First-principles data

PBE0-D3(BJ)/SMD//B3LYP-D4 gives the aqueous oxidation of the Si-Si bond of SiF3-SiF3 (a cluster model of silicon) by peracetic acid (stepwise oxidation mechanism, 3 additional explicit waters, etchant concentration 1 mol/L) (remark: this method missed its lab check) a Gibbs energy of the fourth intermediate relative to the separated reactants (with the bond whole, 25 °C) of -12.0 kJ/mol, a Gibbs energy of the fifth transition state relative to the separated reactants (2 Si-O bonds form, Si-Si breaks and O-O breaks, 25 °C) of -10.0 kJ/mol and a ΔG(separated reactants → product complex) at 25 °C of -567.1 kJ/mol.
r2SCAN-D4/SMD//B3LYP-D4 gives the breaking of the Si-N bond of the SiN_x model cluster Si(NH₂)F₂-NHSiH₃ by the H₃PO₄/H₃O⁺ pair in water (3 more waters included explicitly, 1 mol dm⁻³ etchant with its components already associated, proceeds associatively) (remark: this method missed its lab check) a G_rel of the 4th intermediate (adduct, 25 °C, separated reactants as reference) of -78.0 kJ/mol, a Gibbs free energy at 25 °C of the fifth transition structure (breaking Si–N bond) referenced to the infinitely separated reactants of -25.0 kJ/mol and a ΔG(separated reactants → product complex) at 25 °C of -89.6 kJ/mol.